Calculated properties

According to DFT (PBEsol), adsorbed atomic N on the (110) surface of Mo (Im3̄m) (step-site N bonded to 2 edge plus 1 terrace Mo neighbors, non-reconstructed (5 4 1̄) slab, steps ∥ [11̄1], 11.5 Å terraces, 8.1 Å of step per adsorbate) (remark: converged only to about 0.04 eV) has a ΔΦ relative to the clean surface of 0.18 eV.

According to DFT (PBEsol), adsorbed atomic C on the (0001) surface of Ru (P6₃/mmc) (unreconstructed vicinal (011̄9) surface with alternating A and B steps, mean terrace width 10.5 Å, C in an hcp site at the close-packed B step (triangular microfacet), bound to 2 terrace and 1 step-foot Ru atoms, one C per 8.1 Å of step length) (remark: converged only to about 0.04 eV) has a ΔΦ relative to the clean surface of 0.03 eV.

At the DFT (PBEsol) level, adsorbed atomic N on the (111) surface of Cu (Fm3̄m) (fcc-hollow adsorption of N midway between close-packed steps (type B, triangular microfacet), 3-fold coordinated by terrace Cu, N–N spacing 7.6 Å in the step direction, unreconstructed vicinal (332) with 11.7 Å terraces) (remark: converged only to about 0.04 eV) shows a ΔΦ relative to the clean surface of 0.24 eV.